Simulation summary

Task: estimate the hybrid DFT (HSE06) result for N on O's site next to Sc on Hf's site in HfO2 in Pca21 (charge +1, spin 1/2, on the O site with 3 Hf at a mean 2.10 Å, about C1 symmetry, nucleus: O with 3 Hf at 2.04 to 2.13 Å, 2.56 Å from the atom with the most spin) (remark: the electron may be partly the host's own).
Answer: Fermi contact hyperfine coupling a<sub>iso</sub> of ¹⁷O -9.62 MHz, anisotropic ¹⁷O hyperfine coupling constant b (A∥ = a + 2b) -5.15 MHz, quadrupolar coupling constant χ of oxygen-17 1.84 MHz, electric field gradient asymmetry parameter 0.13, ∫(ρ↑ − ρ↓) dV over the atom's Voronoi cell 0.030 electrons and s-projected spin magnetization within the atom's PAW sphere 0.001 electrons

Q: What does hybrid DFT (HSE06) give for a carbon–gallium defect pair (C<sub>Al</sub>–Ga<sub>Al</sub>) in alpha-aluminium oxide in #167 (charge 0, spin 1/2, about C1 symmetry, nucleus: O with 1 C at 1.38 Å, 2 Al at 1.95 to 2.15 Å and 1 Ga at 2.23 Å, 1.38 Å from the atom with the most spin) (remark: this charge is never the stable one)?
A: The Fermi contact hyperfine coupling a<sub>iso</sub> of ¹⁷O is -14.6 MHz, the anisotropic ¹⁷O hyperfine coupling constant b (A∥ = a + 2b) is -13.7 MHz, the quadrupolar coupling constant χ of oxygen-17 is -9.05 MHz, the electric field gradient asymmetry parameter is 0.22, the ∫(ρ↑ − ρ↓) dV over the atom's Voronoi cell is 0.068 electrons and the s-projected spin magnetization within the atom's PAW sphere is 0.002 electrons.